[DFT-PBEsol] CaScCo₂Pb₂ (P-3m1): K_0 = 69 GPa